Simulation summary

With HSE06@PBE, we obtain for spinel MgIn$_2$O$_4$ (at 15 GPa) a computed band gap of 3.96 eV. With vdW-DF-cx, we obtain for MnCl$_2$ (manganese chloride) [C2/m] (+2% uniaxial strain along [100]) an atomic volume of 21.6 Å^3/atom. With SevenNet-l3i5 (machine-learned potential), we obtain for Ir$_2$PtPdSi$_4$ (iridium platinum palladium silicide) [Pm] an incompressibility of 166 GPa. With PBEsol, we obtain for TaNb$_3$P$_4$ (tantalum niobium phosphide) [C2] (+1.5% biaxial strain in the (001) plane) an atomic volume of 15.9 Å^3/atom. With PET-MAD-S 1.6 (machine-learned potential), we obtain for HfTiN (hafnium titanium nitride) [Cmmm] (-3% biaxial strain in the (100) plane) an atomic volume of 13.2 Å^3/atom. With MACE-MPA-0 (machine-learned potential), we obtain for Cu$_3$HgC (copper mercury carbide) [Pm$\bar{3}$m] (-2.4% biaxial strain in the (001) plane) a lowest optical phonon frequency at Γ (imaginary shown as negative) of 76.81 cm^-1. With PW91, we obtain for RbAlF$_4$ (rubidium aluminum fluoride) [Pmmn] (remark: doubtful: it includes the strain energy of another functional's geometry) a formation energy from the elements of -3.39 eV atom⁻¹. With PBE, we obtain for Ti$_4$CN$_3$ [Pm$\bar{3}$m] a mass per unit volume of 5.243 g/cm3, a nearest-neighbor distance averaged over all atoms of 2.134 Å, an a-axis length of 4.268 Å and an average distance from the Ti site to its 6 nearest neighbors of 2.134 Å.